| Formula | Case | Functional | Remark | Result |
|---|---|---|---|---|
| slab model of the antipolar orthorhombic Pbca Hf$_{0.5}$Zr$_{0.5}$O$_{2}$ (100) surface (free-standing, 6 cation layers) | indexed with a = 10.0 Å, b = 5.2 Å, c = 5.1 Å, alternating Hf/Zr layers, coverage of 1 H$_{2}$O per 27 Å² surface cell on each side | LDA on r²SCAN+rVV10 geometries | the same calculation in r2SCAN+rVV10 missed its lab check; the bare film is only metastable | average adsorption energy E$_{ads}$ per H$_{2}$O molecule, referenced to the clean slab (negative if favourable) -2.227 eV |
| free-standing (011) slab of polar orthorhombic (Pca21) ZrO$_{2}$ with 8 cation layers | polarization along c, 1 F⁻ adsorbed on the positive surface and 1 O replaced by F on the negative surface per 38 Å² cell | r²SCAN+rVV10 | not checked against measurements; the bare film is only metastable | ΔE$_{rxn}$ per surface charge pair for bare slab + HF → modified slab + H$_{2}$O -3.853 eV; IE shift vs. bare film (from bulk E$_{v}$, avg. of both faces) 1.32 eV |